Formula & Symmetry & Case & Method & Remark & Result \\
\hline
Cd2Zn4S2TeSe3 & C2 & - & Stillinger-Weber (force field) & - & Hill shear modulus 19.54 GPa; E_Hill 53.96 GPa; highest Γ-point phonon frequency of the simulation cell 396.4 cm-1; Poisson's ratio (Voigt–Reuss–Hill average) 0.381; aggregate compressional wave velocity V_P 4.298 km/s; isotropic aggregate V_S 1.886 km/s \\
Ca5Mg4Y (101) surface & P4/mmm & 3.8 Å slab & r2SCAN & - & N(E) within ~0.2 eV of E_F 1.024 states/eV per atom \\
MgSc3Ir2 & P4/mmm & - & PBEsol & - & N(E) within ~0.2 eV of E_F 0.469 states/eV per atom; Hill shear modulus 50.29 GPa; E_Hill 125.4 GPa; elastic stiffness c11 208.5 GPa; elastic stiffness c12 33.62 GPa; elastic stiffness c13 56.15 GPa \\
Ge2ZnO2BrCl & P-1 & - & HSE06 & - & calculated energy gap 3.38 eV \\
Mg3Ag4Al & R-3m & zinc-for-aluminum substitution (Zn_Al), substituted fraction x = 1/4 & HSE06 & - & N(E) within ~0.4 eV of E_F 0.237 states/eV per atom \\
Sr2Ag3ZnAl4 & C222 & cadmium-for-silver substitution (Cd_Ag) (4-fold site), substituted fraction x = 1/9 & PBEsol & - & N(E) within ~0.4 eV of E_F 0.461 states/eV per atom \\
Sc7Ga3N2 & Cmmm & neutral gallium-site vacancy (V_Ga) (next to 2 Ga and 10 Sc), relative to the pure elements, supercell of 24 atoms & r2SCAN+SOC & doubtful: it includes the strain energy of another functional's geometry & defect formation enthalpy ΔH_f 2.98 eV \\
HgZn2O3 & Fdd2 & - & BEEF-vdW & - & calculated energy gap 0.00 eV \\
Rb3MgH5 & I4/mcm & gold-for-magnesium substitution (Au_Mg), substituted fraction x = 1/4 & r2SCAN & - & substitution energy E_sub 1.14 eV \\
Ge2MgSb7Te14 & Pm & close pair & HSE06 & - & calculated widest gap in the density of states around E_F 0.599 eV; calculated E_LUMO − E_HOMO 0.000 eV \\
CaBe2Ge2-type SrPd2Sb2 (100) surface & - & 11.6 Å slab & PET-MAD-S 1.6 (machine-learned potential) & - & surface energy σ 0.71 J m-2 \\
ScPd4Ga2Al (10-10) surface & R-3m & 5.1 Å slab & HSE06 & - & N(E) within ~0.2 eV of E_F 0.289 states/eV per atom \\